Relaxed structures from a DFT study of Mo on Ga's site in GaAs (F-43m)

They can include metastable forms and reference structures, such as a clean host or a free molecule. Learned potentials proposed many of the starting structures, and made any amorphous part.

A periodic cell (As128Ga127Mo, net moment 1 μB), relaxed in r2SCAN:
256
Lattice="-11.3357 11.3357 11.3357 11.3357 -11.3357 11.3357 11.3357 11.3357 -11.3357" pbc="T T T"
Ga 11.337 8.495 -8.489
Ga 8.494 11.338 -8.488
As 7.083 7.085 -7.084
As 12.753 7.079 -7.072
As 9.916 9.916 -7.077
As 7.078 12.754 -7.072
Ga 5.667 5.668 -5.668
Ga 11.332 5.664 -5.661
Ga 8.499 8.5 -5.665
Ga 5.663 11.333 -5.661
As 7.083 4.25 -4.25
As 4.249 7.084 -4.25
As 12.752 4.248 -4.247
As 9.916 7.083 -4.247
As 7.082 9.917 -4.247
As 4.247 12.753 -4.247
Ga 11.334 2.832 -2.832
Ga 17.001 2.834 -2.835
Ga 8.499 5.666 -2.832
Ga 14.168 5.667 -2.832
Ga 5.665 8.501 -2.832
Ga 11.334 8.501 -2.832
Ga 2.831 11.335 -2.832
Ga 8.5 11.335 -2.832
Ga 5.666 14.169 -2.832
Ga 2.833 17.002 -2.835
As 1.415 1.416 -1.413
As 7.082 1.416 -1.417
As 12.752 1.416 -1.416
As 4.249 4.25 -1.419
As 9.917 4.249 -1.416
As 15.585 4.25 -1.416
As 7.082 7.083 -1.416
As 12.751 7.084 -1.416
As 4.248 9.918 -1.416
As 9.917 9.918 -1.416
As 1.415 12.754 -1.416
As 7.083 12.752 -1.416
As 4.249 15.587 -1.416
Mo -0.001 0 0
Ga 5.665 0 0
Ga 11.335 0 0
Ga 17.004 0 0
Ga 2.841 2.842 0.015
Ga 8.499 2.833 0
Ga 14.17 2.833 0.001
Ga -0.001 5.666 0
Ga 5.665 5.667 0.002
Ga 11.334 5.667 0
Ga 2.831 8.501 0
Ga 8.5 8.501 0.001
Ga -0.001 11.336 0
Ga 5.665 11.336 0
Ga 2.831 14.171 0.001
Ga -0.001 17.005 0
As 7.082 -1.416 1.418
As 12.752 -1.416 1.417
As 18.417 -1.415 1.422
As 4.252 1.415 1.422
As 9.917 1.416 1.416
As 15.587 1.416 1.418
As 7.083 4.25 1.417
As 12.752 4.249 1.417
As 1.414 4.253 1.422
As -1.417 7.084 1.418
As 4.248 7.085 1.417
As 9.918 7.084 1.417
As 1.415 9.918 1.417
As 7.083 9.919 1.417
As -1.417 12.754 1.417
As 4.248 12.753 1.417
As 1.415 15.588 1.418
As -1.416 18.418 1.422
Ga 5.666 -2.831 2.836
Ga 11.334 -2.832 2.832
Ga 17.001 -2.834 2.836
Ga 2.839 -0.002 2.847
Ga 8.5 0 2.835
Ga 14.169 0 2.835
Ga -0.004 2.841 2.847
Ga 5.668 2.834 2.836
Ga 11.335 2.832 2.832
Ga 17.003 2.831 2.837
Ga -2.832 5.667 2.837
Ga 2.833 5.669 2.836
Ga 8.501 5.667 2.832
Ga 14.17 5.666 2.833
Ga -0.001 8.501 2.835
Ga 5.666 8.502 2.832
Ga 11.335 8.501 2.833
Ga -2.833 11.335 2.832
Ga 2.83 11.336 2.832
Ga 8.5 11.336 2.833
Ga -0.002 14.17 2.835
Ga 5.665 14.171 2.833
Ga -2.835 17.002 2.836
Ga 2.83 17.004 2.837
As 12.752 -4.248 4.248
As 9.917 4.248 4.248
As 7.082 7.083 4.248
As 12.753 7.083 4.248
As 4.247 9.918 4.248
As 9.918 9.919 4.248
As -4.25 12.753 4.248
As 7.082 12.754 4.248
As 7.083 -4.25 4.251
As 4.255 -1.418 4.263
As 9.918 -1.416 4.251
As 15.585 -1.417 4.253
As 1.418 1.419 4.258
As 7.084 1.417 4.253
As 12.751 1.416 4.251
As -1.42 4.256 4.264
As 4.25 4.251 4.252
As 15.586 4.25 4.251
As -4.252 7.084 4.251
As 1.416 7.085 4.253
As -1.418 9.919 4.251
As 1.415 12.753 4.251
As -1.419 15.586 4.253
As 4.249 15.588 4.251
Ga 5.667 -5.668 5.669
Ga 11.332 -5.664 5.661
Ga 2.834 -2.835 5.676
Ga 8.5 -2.833 5.667
Ga 14.168 -2.834 5.669
Ga -0.001 0 5.67
Ga 5.671 0.002 5.675
Ga 11.335 0 5.668
Ga -2.836 2.835 5.676
Ga 2.834 2.835 5.671
Ga 8.501 2.834 5.669
Ga 14.169 2.833 5.667
Ga -5.669 5.668 5.669
Ga 0.001 5.672 5.675
Ga 5.667 5.668 5.668
Ga 11.337 5.663 5.661
Ga -2.834 8.501 5.668
Ga 2.833 8.503 5.669
Ga 8.5 8.501 5.661
Ga -0.001 11.336 5.668
Ga 5.662 11.338 5.661
Ga -2.836 14.169 5.669
Ga 2.832 14.17 5.667
As 7.083 -7.085 7.085
As 4.251 -4.252 7.089
As 9.917 -4.25 7.083
As 1.415 -1.417 7.088
As 7.086 -1.417 7.088
As 12.751 -1.417 7.086
As -1.418 1.416 7.088
As 4.251 1.419 7.089
As 9.918 1.417 7.085
As -4.254 4.252 7.089
As 1.417 4.252 7.089
As 7.084 4.252 7.085
As 12.752 4.25 7.083
As -7.086 7.085 7.085
As -1.418 7.087 7.089
As 4.251 7.085 7.085
As 9.916 7.079 7.073
As -4.251 9.918 7.083
As 1.416 9.919 7.086
As 7.078 9.917 7.073
As -1.418 12.752 7.086
As 4.249 12.753 7.083
Ga 8.5 -5.667 8.501
Ga 14.165 -5.669 8.5
Ga 5.667 -2.834 8.504
Ga 11.334 -2.835 8.501
Ga 2.833 0 8.504
Ga 8.503 0 8.504
Ga -0.001 2.835 8.504
Ga 5.669 2.835 8.504
Ga 11.335 2.835 8.501
Ga -2.835 5.668 8.504
Ga 2.834 5.67 8.504
Ga 8.504 5.669 8.5
Ga -5.668 8.502 8.501
Ga -0.001 8.504 8.504
Ga 5.668 8.505 8.5
Ga 11.332 8.495 8.489
Ga -2.836 11.335 8.501
Ga 2.833 11.336 8.501
Ga 8.494 11.333 8.489
Ga -5.67 14.166 8.5
As 9.92 -7.082 9.914
As 7.085 -4.251 9.919
As 12.75 -4.252 9.918
As 4.25 -1.417 9.92
As 9.919 -1.418 9.92
As 1.416 1.418 9.92
As 7.085 1.417 9.92
As -1.418 4.251 9.92
As 4.251 4.252 9.92
As 9.919 4.252 9.918
As -4.252 7.086 9.919
As 1.416 7.086 9.92
As 7.085 7.086 9.917
As 12.749 7.082 9.914
As -7.084 9.921 9.914
As -1.419 9.92 9.92
As 4.251 9.92 9.918
As 9.918 9.919 9.923
As 7.081 12.751 9.914
Ga 8.493 -8.494 11.322
Ga 5.668 -5.669 11.334
Ga 2.834 -2.835 11.336
Ga 8.502 -2.835 11.337
Ga -0.001 0 11.336
Ga 5.668 0 11.336
Ga -2.836 2.835 11.336
Ga 2.834 2.835 11.337
Ga 8.502 2.835 11.335
Ga -5.67 5.669 11.334
Ga -0.001 5.669 11.336
Ga 5.668 5.669 11.338
Ga -8.495 8.494 11.322
Ga -2.836 8.503 11.337
Ga 2.834 8.503 11.335
Ga 8.493 8.494 11.351
As 9.918 -9.919 12.749
As -9.921 9.92 12.749
As 7.085 -7.086 12.756
As 4.251 -4.253 12.752
As 1.416 -1.418 12.752
As 7.085 -1.417 12.752
As -1.419 1.418 12.752
As 4.25 1.417 12.752
As -4.254 4.253 12.752
As 1.416 4.251 12.752
As 7.085 4.251 12.753
As -7.087 7.086 12.756
As -1.418 7.086 12.752
As 4.25 7.086 12.753
Ga 5.669 -2.835 14.168
Ga 2.833 0 14.169
Ga -0.002 2.834 14.169
Ga 5.667 2.834 14.168
Ga -2.836 5.67 14.168
Ga 2.833 5.668 14.168
As 4.251 -1.419 15.584
As 1.415 1.416 15.584
As -1.42 4.252 15.584
As 4.251 4.252 15.584
Ga 2.834 -2.835 17.001
Ga -0.001 0 17.002
Ga 5.671 -0.002 16.997
Ga -2.837 2.835 17.001
Ga 2.833 2.835 16.997
As 1.418 -1.419 18.414
As -1.42 1.419 18.414
As 4.255 1.418 18.409
As 1.417 4.256 18.409
Ga 2.839 0.002 19.825
Ga 0.002 2.841 19.825

A periodic cell (As128Ga127Mo, charge -1), relaxed in r2SCAN:
256
Lattice="-11.3357 11.3357 11.3357 11.3357 -11.3357 11.3357 11.3357 11.3357 -11.3357" pbc="T T T"
Ga 11.351 8.503 -8.502
Ga 8.502 11.352 -8.502
As 7.086 7.087 -7.087
As 12.753 7.076 -7.076
As 9.917 9.917 -7.088
As 7.076 12.753 -7.076
Ga 5.671 5.671 -5.671
Ga 11.337 5.664 -5.663
Ga 8.506 8.507 -5.673
Ga 5.663 11.338 -5.663
As 7.086 4.252 -4.252
As 4.252 7.087 -4.252
As 9.918 7.085 -4.251
As 7.084 9.918 -4.251
As 12.752 4.247 -4.247
As 4.246 12.753 -4.246
Ga 5.667 2.836 -2.836
Ga 11.336 2.831 -2.831
Ga 17.009 2.829 -2.828
Ga 2.836 5.667 -2.836
Ga 8.503 5.669 -2.835
Ga 14.17 5.667 -2.832
Ga 5.668 8.504 -2.835
Ga 11.337 8.502 -2.837
Ga 2.83 11.336 -2.831
Ga 8.502 11.337 -2.837
Ga 5.666 14.171 -2.832
Ga 2.828 17.009 -2.828
As 1.402 1.403 -1.402
As 7.081 1.416 -1.416
As 12.754 1.415 -1.415
As 18.423 1.418 -1.418
As 4.259 4.259 -1.417
As 9.918 4.25 -1.416
As 15.587 4.251 -1.417
As 1.416 7.081 -1.416
As 7.088 7.089 -1.417
As 12.751 7.086 -1.417
As 4.249 9.918 -1.416
As 9.92 9.92 -1.419
As 1.415 12.755 -1.415
As 7.085 12.752 -1.417
As 4.25 15.587 -1.417
As 1.418 18.424 -1.418
Mo -0.001 0 0.001
Ga 5.656 0 0
Ga 11.335 0 0
Ga 17.014 0 0
Ga 2.832 2.833 -0.016
Ga 8.498 2.833 -0.001
Ga 14.173 2.833 0.002
Ga -0.001 5.657 0
Ga 5.671 5.672 -0.002
Ga 11.335 5.668 0
Ga 2.833 8.498 -0.001
Ga 8.504 8.505 0
Ga -0.001 11.336 0
Ga 5.667 11.336 0
Ga 2.833 14.173 0.002
Ga -0.001 17.014 0
As 1.402 -1.403 1.403
As 7.081 -1.417 1.417
As 12.754 -1.415 1.416
As 18.423 -1.418 1.419
As -1.403 1.403 1.403
As 4.247 1.418 1.419
As 9.916 1.415 1.416
As 15.59 1.416 1.417
As 1.418 4.248 1.419
As 7.083 4.251 1.418
As 12.752 4.25 1.417
As -1.417 7.081 1.417
As 4.25 7.084 1.417
As 9.919 7.086 1.418
As 1.415 9.917 1.416
As 7.085 9.919 1.418
As -1.416 12.755 1.416
As 4.249 12.753 1.417
As 1.416 15.59 1.417
As -1.419 18.424 1.419
Ga 5.667 -2.837 2.837
Ga 11.336 -2.831 2.831
Ga 17.009 -2.829 2.829
Ga 2.832 -0.016 2.833
Ga 8.498 -0.002 2.834
Ga 14.173 0.001 2.834
Ga -0.017 2.833 2.833
Ga 5.661 2.829 2.829
Ga 11.334 2.831 2.831
Ga 17.003 2.836 2.837
Ga -2.837 5.667 2.837
Ga 2.828 5.662 2.829
Ga 8.5 5.667 2.832
Ga 14.167 5.669 2.835
Ga -0.002 8.498 2.834
Ga 5.666 8.5 2.832
Ga 11.334 8.502 2.838
Ga -2.832 11.336 2.831
Ga 2.83 11.335 2.831
Ga 8.502 11.334 2.838
Ga 0.001 14.173 2.834
Ga 5.669 14.168 2.836
Ga -2.829 17.009 2.829
Ga 2.836 17.004 2.837
As 12.752 -4.247 4.247
As 1.418 1.418 4.248
As 4.248 4.249 4.249
As 9.918 4.247 4.247
As 7.083 7.083 4.249
As 4.246 9.918 4.247
As -4.247 12.753 4.247
As 7.086 -4.253 4.253
As 4.259 -1.418 4.26
As 9.918 -1.416 4.25
As 15.587 -1.417 4.251
As 7.083 1.417 4.251
As 12.752 1.416 4.25
As -1.418 4.259 4.26
As 15.584 4.252 4.253
As -4.253 7.087 4.253
As 1.417 7.084 4.251
As 12.752 7.085 4.252
As -1.417 9.918 4.25
As 9.919 9.919 4.255
As 1.416 12.753 4.25
As 7.084 12.753 4.252
As -1.418 15.587 4.251
As 4.252 15.585 4.253
Ga 5.671 -5.671 5.672
Ga 11.337 -5.664 5.664
Ga 2.836 -2.836 5.668
Ga 8.503 -2.835 5.669
Ga 14.17 -2.832 5.667
Ga -0.001 0 5.657
Ga 5.671 -0.002 5.672
Ga 11.335 0 5.668
Ga -2.837 2.836 5.668
Ga 2.828 2.829 5.662
Ga 8.5 2.832 5.667
Ga 14.167 2.835 5.669
Ga -5.672 5.671 5.672
Ga -0.003 5.672 5.672
Ga 5.664 5.664 5.665
Ga 11.333 5.664 5.664
Ga -2.836 8.504 5.669
Ga 2.831 8.5 5.667
Ga 8.499 8.499 5.669
Ga -5.664 11.338 5.664
Ga -0.001 11.336 5.668
Ga 5.663 11.333 5.664
Ga -2.833 14.171 5.667
Ga 2.835 14.168 5.669
As 7.086 -7.087 7.087
As 12.753 -7.077 7.077
As 4.252 -4.253 7.087
As 9.918 -4.252 7.085
As 1.416 -1.417 7.082
As 7.088 -1.417 7.089
As 12.751 -1.417 7.086
As -1.417 1.416 7.082
As 4.25 1.417 7.084
As 9.919 1.417 7.086
As 7.083 4.249 7.084
As -4.253 4.252 7.087
As 1.417 4.251 7.084
As 12.752 4.252 7.085
As -7.088 7.087 7.087
As -1.418 7.089 7.089
As 4.248 7.083 7.083
As 9.918 7.076 7.077
As -4.252 9.918 7.085
As 1.417 9.919 7.086
As 7.076 9.918 7.077
As -7.077 12.753 7.077
As -1.418 12.752 7.086
As 4.251 12.753 7.085
Ga 11.351 -8.503 8.503
Ga 8.506 -5.674 8.507
Ga 5.669 -2.835 8.504
Ga 11.337 -2.838 8.503
Ga 2.833 -0.002 8.499
Ga 8.504 -0.001 8.505
Ga -0.002 2.833 8.499
Ga 5.666 2.832 8.501
Ga 11.334 2.837 8.503
Ga -2.836 5.669 8.504
Ga 2.832 5.667 8.501
Ga 8.499 5.668 8.5
Ga -5.674 8.507 8.507
Ga -0.001 8.505 8.505
Ga 5.668 8.499 8.5
Ga 11.319 8.503 8.503
Ga -2.838 11.337 8.503
Ga 2.837 11.334 8.503
Ga 8.502 11.319 8.503
Ga -8.503 11.352 8.503
As 9.917 -7.088 9.918
As 7.084 -4.252 9.919
As 4.249 -1.416 9.919
As 9.92 -1.419 9.921
As 1.415 1.415 9.917
As 7.085 1.417 9.92
As -1.417 4.25 9.919
As 4.246 4.247 9.919
As 9.919 4.254 9.92
As -4.252 7.085 9.919
As 1.417 7.086 9.92
As 7.076 7.076 9.918
As -7.089 9.917 9.918
As -1.419 9.92 9.921
As 4.254 9.919 9.92
As 9.932 9.933 9.933
Ga 5.663 -5.664 11.338
Ga 2.83 -2.831 11.337
Ga 8.502 -2.838 11.337
Ga -0.001 0 11.336
Ga 5.667 0 11.336
Ga -2.832 2.831 11.337
Ga 2.83 2.831 11.335
Ga 8.502 2.837 11.334
Ga -5.664 5.664 11.338
Ga -0.001 5.668 11.336
Ga 5.663 5.664 11.334
Ga -2.838 8.502 11.337
Ga 2.837 8.502 11.335
Ga 8.502 8.503 11.32
Ga 8.502 -8.503 11.352
Ga -8.503 8.503 11.352
As 7.076 -7.076 12.754
As 4.246 -4.247 12.753
As 1.415 -1.415 12.755
As 7.085 -1.417 12.752
As -1.416 1.415 12.755
As 4.249 1.416 12.753
As -4.247 4.247 12.753
As 1.416 4.25 12.753
As 7.084 4.252 12.753
As -7.077 7.076 12.754
As -1.418 7.086 12.752
As 4.251 7.085 12.753
Ga 5.666 -2.832 14.171
Ga 2.833 0.001 14.174
Ga 0.001 2.833 14.174
Ga 5.669 2.835 14.168
Ga -2.833 5.667 14.171
Ga 2.835 5.669 14.168
As 4.25 -1.417 15.588
As 1.416 1.416 15.59
As -1.418 4.251 15.588
As 4.252 4.252 15.585
Ga 2.828 -2.829 17.01
Ga -0.001 0 17.015
Ga -2.829 2.829 17.01
Ga 2.836 2.836 17.004
As 1.418 -1.418 18.424
As -1.419 1.418 18.424
